First-principles data

a near-interface V_As in a pseudomorphic Al0.25Ga0.75As/GaAs(001) heterostructure (7.8 Å into the Al0.25Ga0.75As from interface 2, at a site bonded to 1 Al + 3 Ga) was studied in HSE06 (remark: one site in one model; a metastable level; this method missed its lab check), where its Et − Ev (+1/0), Al0.25Ga0.75As equals 0.81 eV, its EC − Et (+1/0, Al0.25Ga0.75As) equals 0.76 eV, its Et − Ev (0/-1), GaAs equals 0.62 eV, its EC − Et (0/-1, GaAs) equals 0.63 eV, its Et − Ev (0/-1), Al0.25Ga0.75As equals 0.76 eV and its EC − Et (0/-1, Al0.25Ga0.75As) equals 0.81 eV.